Simulation summary

| Crystal | System | Functional | Lattice thermal conductivity along c at 600 K by the Boltzmann equation in HSE06 [W/(m K)] |
|---|---|---|---|
| zircon (ZrSiO4) | temperature: 600 | hybrid DFT (HSE06) | 11.40 |